Calculated properties

Q: What does r2SCAN+rVV10 give for Au4PCl in I4_1/amd?
A: The energy of formation is 0.1 eV per atom.

Task: estimate the DFT (r2SCAN) result for Cr2Nb8O7 in I4/mmm.
Answer: energy of formation -1.8 eV per atom

Task: estimate the DFT (r2SCAN) result for GeMoO4 in P2_1.
Answer: energy of formation -1.9 eV per atom

Q: What does r2SCAN+U give for SrCoO2 in I-42d?
A: The energy of formation is -2.1 eV per atom.

Q: What does r2SCAN+U give for NiHf2O6 in P212121?
A: The energy of formation is -2.8 eV per atom.

Task: estimate the hybrid DFT (HSE06) result for CuAs2 in P2_1/c.
Answer: energy of formation 0.0 eV per atom

Task: estimate the DFT (r2SCAN) result for CaCdVO3Te in P21/m.
Answer: energy of formation -2.2 eV per atom

Q: What does DFT (r2SCAN) give for Y3HfN4 in Cmmm?
A: The energy of formation is -2.0 eV per atom.

Task: estimate the DFT (r2SCAN) result for LiBaB8 in P4/nmm.
Answer: energy of formation -0.4 eV per atom

Q: What does r2SCAN+U give for La2MgNiO5 in P-6m2?
A: The energy of formation is -2.8 eV per atom.

Q: What does DFT (r2SCAN) give for Pr2Co12P7 in P-6?
A: The energy of formation is -0.7 eV per atom.

Task: estimate the DFT (r2SCAN) result for BaMgO2 in C2/c (no spin).
Answer: energy of formation -2.7 eV per atom

Task: estimate the r2SCAN+U result for V3MoO6 in R3.
Answer: energy of formation -2.4 eV per atom

Q: What does r2SCAN+rVV10 give for Co2RhSb3 in Immm?
A: The energy of formation is 0.0 eV per atom.

Q: What does r2SCAN+rVV10 give for Ag4PtSe3 in P-1?
A: The energy of formation is -0.2 eV per atom.

Q: What does DFT (r2SCAN) give for AlHfVO6 in P312?
A: The energy of formation is -2.9 eV per atom.